Computed values

Task: estimate the PET-MAD-S 1.6 (machine-learned potential) result for ordered Hg₀.₅Zn₀.₅S [P3m1, #156] ([0001] axis strained uniaxially by -0.8%) (remark: without LO-TO splitting).
Answer: maximum zone-center phonon frequency (no LO-TO splitting) 326 1/cm

Q: What does PBE give for rock-salt TbN (remark: without LO-TO splitting)?
A: The maximum zone-center phonon frequency (no LO-TO splitting) is 249 1/cm.

Q: What does PBE+D3(BJ) give for MgGeN₂ [R3m, #160] (remark: without LO-TO splitting)?
A: The maximum zone-center phonon frequency (no LO-TO splitting) is 793 1/cm.

Q: What does BLYP give for RuZrN₂ [R-3m, #166] (remark: without LO-TO splitting)?
A: The maximum zone-center phonon frequency (no LO-TO splitting) is 547 1/cm.

Q: What does MACE-MPA-0 (machine-learned potential) give for BiIn₂Ag₉ [P2/m, #10] (remark: doubtful; without LO-TO splitting)?
A: The maximum zone-center phonon frequency (no LO-TO splitting) is 124 1/cm.

Q: What does MACE-MPA-0 (machine-learned potential) give for TaWMo2 [Cmm2] (remark: without LO-TO splitting)?
A: The maximum zone-center phonon frequency (no LO-TO splitting) is 225 1/cm.

Q: What does PET-OMAD-S (machine-learned potential) give for B2 AlSc (+2.4% (001) biaxial strain) (remark: without LO-TO splitting)?
A: The maximum zone-center phonon frequency (no LO-TO splitting) is 284 1/cm.

Task: estimate the rev-vdW-DF2 result for WSeTe [P-6m2, #187] (-0.5% (0001) biaxial strain) (remark: without LO-TO splitting).
Answer: maximum zone-center phonon frequency (no LO-TO splitting) 289 1/cm

Q: What does PET-MAD-S 1.6 (machine-learned potential) give for NaLuO2 [R-3m] (remark: without LO-TO splitting)?
A: The maximum zone-center phonon frequency (no LO-TO splitting) is 476 1/cm.

Task: estimate the PET-OMAD-S (machine-learned potential) result for ReNbSi₄ [C2/m, #12] (remark: without LO-TO splitting).
Answer: maximum zone-center phonon frequency (no LO-TO splitting) 402 1/cm

Q: What does PET-OMat-S (machine-learned potential) give for Mo4AlSe8 [F-43m] (remark: without LO-TO splitting)?
A: The maximum zone-center phonon frequency (no LO-TO splitting) is 348 1/cm.

Task: estimate the MACE-MPA-0 (machine-learned potential) result for RbAgO [P4/nmm] (on the lattice of RbKO) (remark: without LO-TO splitting).
Answer: maximum zone-center phonon frequency (no LO-TO splitting) 513 1/cm